According to r2SCAN+rVV10, TlSbO2 in C2/c has a monolayer electron affinity χ of 2.18 eV, a layer thickness between outermost atomic planes of 3.10 Å, an interlayer spacing in the crystal of 5.13 Å and a closest atomic contact between neighboring layers of 3.59 Å. According to r2SCAN+rVV10, Te4O9 in R-3 has a monolayer electron affinity χ of 3.71 eV, a layer thickness between outermost atomic planes of 2.74 Å, a strain ε of the layer when freed from the bulk of -0.2 %, an interlayer spacing in the crystal of 4.82 Å and a closest atomic contact between neighboring layers of 2.94 Å. At the r2SCAN+rVV10 level, BaSbSe2F in P-1 shows a monolayer electron affinity χ of 4.03 eV, a layer thickness between outermost atomic planes of 10.58 Å, an interlayer spacing in the crystal of 13.72 Å and a closest atomic contact between neighboring layers of 3.67 Å. At the r2SCAN+rVV10 level, SnZrTe4 in Cmc21 shows a monolayer electron affinity χ of 3.99 eV, a layer thickness between outermost atomic planes of 7.58 Å, an interlayer spacing in the crystal of 8.22 Å and a closest atomic contact between neighboring layers of 3.87 Å. According to r2SCAN+rVV10, SnPuCl5 in P21/m has a monolayer electron affinity χ of 5.39 eV, a net magnetisation M of the isolated layer of 5 μB per formula unit, a layer thickness between outermost atomic planes of 4.47 Å, an interlayer spacing in the crystal of 6.16 Å and a closest atomic contact between neighboring layers of 3.41 Å. According to r2SCAN+rVV10, SbOF3 in P-1 has a monolayer electron affinity χ of 6.05 eV, a layer thickness between outermost atomic planes of 4.37 Å, an interlayer spacing in the crystal of 4.77 Å and a closest atomic contact between neighboring layers of 2.67 Å. According to r2SCAN+U+rVV10, vanadium tetrafluoride (VF4) in Pmna has a monolayer electron affinity χ of 6.78 eV, a layer thickness between outermost atomic planes of 2.99 Å, an interlayer spacing in the crystal of 4.81 Å and a closest atomic contact between neighboring layers of 2.70 Å. According to r2SCAN+rVV10, platinum diselenide (PtSe2) in P-3m1 has a monolayer electron affinity χ of 4.39 eV, a layer thickness between outermost atomic planes of 2.65 Å, a strain ε of the layer when freed from the bulk of -1.2 %, an interlayer spacing in the crystal of 5.27 Å and a closest atomic contact between neighboring layers of 3.43 Å. At the r2SCAN+rVV10 level, Cu2TeBr8 in C2/m shows a monolayer electron affinity χ of 5.92 eV, a layer thickness between outermost atomic planes of 3.77 Å, an interlayer spacing in the crystal of 5.09 Å and a closest atomic contact between neighboring layers of 3.75 Å. At the r2SCAN+rVV10 level, ThI3Cl in C2/m shows a monolayer electron affinity χ of 3.87 eV, a layer thickness between outermost atomic planes of 5.75 Å, an interlayer spacing in the crystal of 7.59 Å and a closest atomic contact between neighboring layers of 3.91 Å. According to r2SCAN+rVV10, VTi2S6 in P-1 has a monolayer electron affinity χ of 6.00 eV, a net magnetisation M of the isolated layer of 1 μB per formula unit, a layer thickness between outermost atomic planes of 2.93 Å, a strain ε of the layer when freed from the bulk of 0.0 %, an interlayer spacing in the crystal of 5.76 Å and a closest atomic contact between neighboring layers of 3.44 Å. According to r2SCAN+rVV10, Pb2FrF5 in I4/mmm has a monolayer electron affinity χ of 1.36 eV, a layer thickness between outermost atomic planes of 4.62 Å, a strain ε of the layer when freed from the bulk of -0.2 %, an interlayer spacing in the crystal of 6.81 Å and a closest atomic contact between neighboring layers of 2.91 Å. According to r2SCAN+rVV10, SrPuO8Te2 in C2/m has a monolayer electron affinity χ of 4.21 eV, a net magnetisation M of the isolated layer of 2 μB per formula unit, a layer thickness between outermost atomic planes of 4.96 Å, an interlayer spacing in the crystal of 6.17 Å and a closest atomic contact between neighboring layers of 2.89 Å. At the r2SCAN+rVV10 level, germanium phosphide (GeP) in P-3m1 shows a monolayer electron affinity χ of 4.44 eV, a layer thickness between outermost atomic planes of 4.54 Å, a strain ε of the layer when freed from the bulk of -0.4 %, an interlayer spacing in the crystal of 7.64 Å and a closest atomic contact between neighboring layers of 3.75 Å. According to r2SCAN+rVV10, iridium diselenide (IrSe2) in P-1 has a monolayer electron affinity χ of 4.58 eV, a layer thickness between outermost atomic planes of 2.96 Å, an interlayer spacing in the crystal of 5.87 Å and a closest atomic contact between neighboring layers of 3.65 Å. According to r2SCAN+rVV10, InYI4 in C2/m has a monolayer electron affinity χ of 3.86 eV, a layer thickness between outermost atomic planes of 3.57 Å, an interlayer spacing in the crystal of 6.78 Å and a closest atomic contact between neighboring layers of 4.14 Å.